First-principles data

compound	space group	system	functional	remark	result
AgMgAuSiTe4	#82	-	DFT-HSE06	-	theoretical energy gap 1.4 eV
ordered In0.8Ga0.2N	#36	-	r²SCAN+rVV10	-	ΔHf -0.2 eV per atom
Sc3TaO7	#12	-	DFT-r2SCAN	-	volume 13 Å³ per atom
ScAl5N5	#156	-	DFT-r2SCAN	-	intermediate principal plasma energy normalized to the largest 1; solar absorptance of a flat surface 77 %; visible light transmittance of a film 200 nm thick 6 %; localised surface plasmon Q factor (−ε1/ε2) for 555 nm light 0.00; R(555 nm) 17 %; reflectivity difference ΔR between polarisations at λ = 555 nm 8 points
FeCo2Si6	I4/mmm	-	DFT-r2SCAN	-	largest atomic magnetic moment 0.97 Bohr magnetons; volume magnetization μ0M 0.00 T; spin polarization ratio at the Fermi energy (absolute value) 0.00 %; E(lowest non-FM order) − E(FM) -28 meV per magnetic atom
Y5Ga3	#140	-	DFT-r2SCAN	-	ΔHf -0.6 eV per atom
L12 MgAl3	-	(221) surface	DFT-r2SCAN	-	vacuum work function 3.9 eV
Ti3TaFe2NiIrAs4	Cm	-	DFT-r2SCAN	-	volume 15 Å³ per atom
Ca5Hg7O12	C2/c	(001) surface	DFT-r2SCAN	may be polar	surface energy per unit area 1.1 J/m2
TiMn2B4	#71	-	DFT-r2SCAN	-	ΔHf -0.7 eV per atom
Zn2GaPN4	Pmn21	-	DFT-HSE06	-	theoretical energy gap 3.6 eV
Cu3Ga	#221	(211) surface	DFT-r2SCAN	-	surface energy per unit area 1.5 J/m2
TlAgZn2As2S6	#121	-	DFT-r2SCAN	-	density 4.67 g/cm³; energy above the lowest-energy combination of other phases 44 meV/atom; E_coh 3.07 eV per atom
PbV2O7	Pa-3	-	DFT-r2SCAN	-	shear elastic modulus 21 GPa; Young's modulus 56 GPa
M-LiTa3O8	-	-	DFT-HSE06	-	ΔHf -2.9 eV per atom
Li2FeF4	I4/mmm	-	r²SCAN+U	-	magnetic moment 0.0 μ_B/atom
Ga2TiO5	Pnma	-	DFT-r2SCAN	-	high-frequency dielectric constant ε∞ 4.32; lowest Γ-point optical vibrational wavenumber 49 1/cm; top of the phonon spectrum at Γ with the LO–TO correction applied 803 1/cm
FeCoNi2	P42/mmc	-	DFT-PBEsol	-	average phonon-limited current spin polarization 95 %; highest spin polarisation of the phonon-limited conductivity along any direction 95 %; abs(mean current spin polarization), e–ph scattering only 95 %; phonon-limited resistivity along the most conductive direction at room temperature 2.06 μΩ cm
TlBa6Zr6SbO21	#148	(12-32) surface	DFT-r2SCAN	-	surface energy per unit area 1.3 J/m2
Be2PdSe3	P42/mmc	start: r²SCAN	G0W0 from r²SCAN	-	lowest direct QP gap from one-shot GW starting from r2SCAN 2.09 eV; lowest direct bandgap relative to the fundamental bandgap (one-shot GW from r2SCAN) 0.00 eV
Li2CrO3	Cmc21	-	r²SCAN+U	-	bulk modulus B0 75 GPa
MgIn4N5	#82	-	r²SCAN+rVV10	-	a-axis plasma frequency 2.65 eV; b-axis plasma frequency 2.65 eV; c-axis plasma frequency 2.63 eV; ωp (maximum over directions) 2.65 eV
CaLaAgSe3	#62	-	DFT-r2SCAN	-	density 5.67 g/cm³; energy above the lowest-energy combination of other phases 39 meV/atom; E_coh 4.51 eV per atom
KBiTiVO6	#28	-	DFT-HSE06	-	theoretical smallest direct gap 3.36 eV